Computed values

| crystal | symmetry | method | result |
|---|---|---|---|
| Ca2MnTcN4 | Pmmn | r2SCAN | theoretical smallest valence-to-conduction band separation at the same k-point 0.42 eV |
| Mo7Ta | Cmmm | r2SCAN | first-neighbor distance r(Mo–Mo) 2.73 Å; shortest Ta–Mo distance 2.74 Å |
| Y2LaCaAs4 | P2/m | r2SCAN+rVV10 | occupation n_4p per As atom 4.1; occupied As 4p band centre relative to EF -1.32 eV |
| Zn8Cu4Ca | I4/mmm | r2SCAN | electric field gradient Vzz at Ca 1.00 ×10²¹ V/m²; Ca-site field-gradient asymmetry parameter 0.00; Ca quadrupolar coupling magnitude 0.982 MHz; frequency of the uppermost Ca NQR line 0.210 MHz; electric field gradient Vzz at Cu -2.37 ×10²¹ V/m²; Cu-site field-gradient asymmetry parameter 0.14 |
| AcCeCs2Se4 | P2/m | r2SCAN+rVV10 | net magnetization 0.00 μB/atom |
| V6O13 | C2/m | r2SCAN+U | wavelength of the dip in R(λ) 520 nm; R_min at the reflectivity dip 18 % |
| AlGa4Cu3Y2 | P-4m2 | r2SCAN | occupation n_4d per Y atom 2.1; occupied Y 4d band centre relative to EF -2.34 eV; occupation n_3d per Cu atom 9.7; occupied Cu 3d band centre relative to EF -3.49 eV; occupation n_4s per Ga atom 1.1; occupied Ga 4s band centre relative to EF -6.82 eV |
| NbTa3Li4O12 | R3 | r2SCAN | mean atoms-in-molecules (AIM) basin volume for Li 3.1 Å3; mean atoms-in-molecules (AIM) basin volume for Ta 9.1 Å3; mean atoms-in-molecules (AIM) basin volume for Nb 9.0 Å3; mean atoms-in-molecules (AIM) basin volume for O 13.5 Å3 |
| Ag2CuMg3 | P4/mmm | r2SCAN | volume 17.1 A^3/atom |
| C22H10N8PtS8 | P-1 | r2SCAN+rVV10 | [1−10]-direction electron mass 3.8 mₑ |
| Bi3LuO4Cl4 | Amm2 | r2SCAN shifted to the HSE06 gap with spin–orbit coupling | photon energy hν at the 1 per micron onset of direct absorption 3.83 eV; theoretical optical absorption onset relative to Eg 0.44 eV; photon energy hν at the 10 per micron onset of direct absorption 4.37 eV; linear absorption coefficient (direct transitions, 589 nm) 0.00 per μm; ideal PCE at 0.5 μm absorber thickness (direct transitions only) 0.3 % |
| Pd4PtSb2 | P4/mmm | r2SCAN | DOS at EF 0.56 per eV per atom |
| Fe8O9 | P-1 | r2SCAN+U shifted to the HSE06 gap | principal index of refraction at λ = 589 nm with vibration direction 23° from c 2.34; refractive index at 589 nm in a direction 37° from the b axis 2.50; index of refraction at 4° to the a-axis for a wavelength of 589 nm 2.92 |
| UC10O2N2H10Cl4 | P-1 | r2SCAN+rVV10 shifted to the HSE06 gap | index of refraction at 52° to the a-axis for a wavelength of 589 nm 1.69; index of refraction at 48° to the a-axis for a wavelength of 589 nm 1.94; principal index of refraction at λ = 589 nm with vibration direction 32° from c 2.03 |
| ScNiRh4Ga2 | P4/mmm | r2SCAN | Sc 3d contribution to N(EF) in states per eV per Sc atom 0.10; Ni 3d contribution to N(EF) in states per eV per Ni atom 0.60; Rh 4d contribution to N(EF) in states per eV per Rh atom 0.29; Ga 4s contribution to N(EF) in states per eV per Ga atom 0.005; Ga 4p contribution to N(EF) in states per eV per Ga atom 0.065 |
| C13H18BrNO2 | P-1 | r2SCAN with spin–orbit coupling | valence-band spin splitting 0.00 meV; spin-splitting parameter α of the valence band 0.00 eV Å; CB spin splitting 0.00 meV; CB spin-splitting coefficient α 0.00 eV Å |
| NaNi4P3O12 | Pnnm | r2SCAN+U shifted to the HSE06 gap | refractive index in the long-wavelength limit 1.70; clamped-ion dielectric permittivity ε(∞) 2.88; index of refraction at 589 nm 1.72; long-wavelength Δn 0.017; Δn at 589 nm 0.018; Vd 48 |
| CuPtLa2 | Amm2 | r2SCAN | hyperbolic bandwidth 0.00 eV; average interband contribution to Im(ε) in the 800–2500 nm range 32 |
| Mn2WTi | P4/mmm | r2SCAN | lightness (L*) 84; a* value -2; b* 1; C* value in CIELAB color space 2 |
| AuPdAg2Br6 | P1 | r2SCAN+rVV10 shifted to the HSE06 gap | refractive index in the long-wavelength limit 2.64; clamped-ion dielectric permittivity ε(∞) 6.95; index of refraction at 589 nm 3.05; long-wavelength Δn 0.424; Δn at 589 nm 1.109; photon energy hν at the 1 per micron onset of direct absorption 1.15 eV |
| CuAg3F8 | R-3m | r2SCAN | compression modulus 99 GPa |
| Tl2CsF3 | Pmc2_1 | r2SCAN+rVV10 shifted to the HSE06 gap | refractive index in the long-wavelength limit 1.94; clamped-ion dielectric permittivity ε(∞) 3.76; index of refraction at 589 nm 2.02; long-wavelength Δn 0.063; Δn at 589 nm 0.080; Vd 15 |
| ZnRb2O2 | P2_1/c | r2SCAN shifted to the HSE06 gap | refractive index in the long-wavelength limit 1.73; clamped-ion dielectric permittivity ε(∞) 2.99; index of refraction at 589 nm 1.78; long-wavelength Δn 0.046; Δn at 589 nm 0.049; Vd 17 |
| AlAg2AsS4 | P1 | HSE06 | theoretical smallest valence-to-conduction band separation at the same k-point 2.75 eV; theoretical band-gap energy (incl. SOC) 2.32 eV |